{"compound": "NbN", "space_group": "P6_3mc, hexagonal", "method": "PET-OMat-S (machine-learned potential)", "ΔE relative to the WC-type structure [meV per atom]": 429.2}
{"compound": "MoP", "space_group": "P6_3/mmc, hexagonal", "system": "NiAs-type input structure", "method": "PET-MAD-S 1.6 (machine-learned potential)", "ΔE relative to the WC-type structure [meV per atom]": 30.77}
{"compound": "VN", "space_group": "P63mc", "method": "PET-OMat-S (machine-learned potential)", "ΔE relative to the WC-type structure [meV per atom]": 377.8}